{"compound": "MgAl2O4", "space_group": "Cmcm", "system": "Ni substituting for Mg, 1 in 6", "method": "LDA", "theoretical gap between filled and empty levels [eV]": 0.831}
{"compound": "Ca2NiN2", "space_group": "I4/mmm", "method": "LDA", "theoretical gap between filled and empty levels [eV]": 0.000}
{"compound": "Cu2ZnSnSe4", "space_group": "I-42m", "system": "rhenium dopant on a tin site, substituted fraction x = 1/5", "method": "r²SCAN+D3(BJ)", "theoretical gap between filled and empty levels [eV]": 0.000}
{"compound": "CuGaSnSe₄", "space_group": "I4̄, #82", "system": "germanium on the gallium site (GeGa), on 1 of 5 sublattice sites", "method": "optPBE-vdW", "theoretical gap between filled and empty levels [eV]": 0.000}
{"compound": "SO₃", "space_group": "P2₁/c, #14", "system": "antimony on the sulfur site (SbS), 12.5% Sb-doped", "method": "DD-RSH-CAM", "theoretical gap between filled and empty levels [eV]": 6.606, "net spin moment of the cell [μB]": 1, "largest spin moment on one atom [μB]": 0.832}
{"compound": "H₂CuSe₂O₆", "space_group": "P2₁/c, #14", "system": "chromium on the copper site (CrCu), on 1 of 4 sublattice sites", "method": "LC-ωPBE", "remark": "not the ground state", "theoretical gap between filled and empty levels [eV]": 4.897, "net spin moment of the cell [μB]": 5, "largest spin moment on one atom [μB]": 2.590}
{"compound": "In₆GaNAs₆", "space_group": "P1, #1", "system": "neutral arsenic vacancy defect (VAs) (site 4 of 6), 42 atoms/cell", "method": "HSE06", "theoretical gap between filled and empty levels [eV]": 0.000}
{"compound": "RuSbP", "space_group": "Pmn2₁, #31", "system": "neutral ruthenium vacancy defect (VRu), 24 atoms/cell", "method": "r²SCAN+rVV10", "theoretical gap between filled and empty levels [eV]": 0.037}